{"formula": "BiGe2SbSe5", "sg": "Cm, monoclinic", "xc": "DFT (PBEsol)", "formation energy [eV per atom]": -0.2}
{"formula": "PtV5", "sg": "Cmmm, orthorhombic", "xc": "SevenNet-l3i5 (machine-learned potential)", "formation energy [eV per atom]": -0.2}
{"formula": "GaAlPSb", "sg": "Pmc21", "xc": "DFT (r2SCAN)", "formation energy [eV per atom]": -0.4}
{"formula": "BrCl4Cs2OTa", "sg": "I4mm, tetragonal", "xc": "WC", "formation energy [eV per atom]": -2.2}